Calculated properties

With DFT (r2SCAN), we obtain for HfN in Fm-3m (in shear on (001) along [110], other stresses relaxed) a bond distance r_Hf–N (bond with the largest elongation, shear strain 17.5%) of 2.315 Å, a bond distance r_Hf–N (bond with the largest elongation, shear strain 21%) of 2.344 Å, a bond distance r_Hf–N (bond with the largest elongation, shear strain 24.5%) of 2.383 Å, a bond distance r_Hf–N (bond with the largest elongation, shear strain 28%) of 2.435 Å and a bond distance r_Hf–N (bond with the largest elongation, shear strain 31.5%) of 2.501 Å.